DFT results

carbon dioxide (P4_2/mnm)
functional: GGA-PBEsol
energy per atom referenced to the Cc structure: 955.8 meV atom⁻¹